First-principles data

* a 2-atom Ta cluster on bare InP(110), lowest form found, including any reaction with the surface: HSE06+D3(BJ)//r2SCAN+rVV10 (remark: the same calculation in r2SCAN+rVV10 missed its lab check; an atom lies within the surface; it reacts with the surface, and a lower structure may well be missing) binding energy per atom against isolated adatoms (positive if bound) 0.75 eV, binding energy per atom against free atoms (positive if bound) 6.57 eV
* Ir_6/WC(0001)-W (clean surface, W-terminated), lowest form found, unreacted with the surface: r2SCAN+rVV10 (remark: this method missed its lab check; a larger cell may hold a lower, longer shape) binding energy per atom against isolated adatoms (positive if bound) 0.35 eV, energy to detach one atom as an isolated adatom 0.61 eV, energy per atom relative to the bulk metal -0.11 eV, binding energy per atom against free atoms (positive if bound) 7.68 eV, energy to split into adsorbed clusters of 4 and 2 atoms 0.99 eV, energy to split into adsorbed clusters of 3 and 3 atoms 0.75 eV
* 3-atom W cluster on the TiN(111) surface terminated with a monolayer of NH substituting for the next N layer, lowest form found, unreacted with the surface: PBEsol (remark: the same calculation in r2SCAN+rVV10 missed its lab check; rests on an intact structure that is metastable against reacting with the surface; an idealized termination) binding energy per atom against isolated adatoms (positive if bound) 0.46 eV, energy to detach one atom as an isolated adatom 0.72 eV, energy per atom relative to the bulk metal 3.20 eV, binding energy per atom against free atoms (positive if bound) 5.95 eV
* clean TiC(100) surface with an adsorbed Cu_6 cluster, lowest form found, unreacted with the surface: RPBE (remark: the same calculation in r2SCAN+rVV10 missed its lab check) binding energy per atom against isolated adatoms (positive if bound) 0.67 eV, energy to detach one atom as an isolated adatom 0.82 eV, energy per atom relative to the bulk metal 0.57 eV, binding energy per atom against free atoms (positive if bound) 2.47 eV, energy to split into adsorbed clusters of 4 and 2 atoms 0.99 eV, energy to split into adsorbed clusters of 3 and 3 atoms 0.90 eV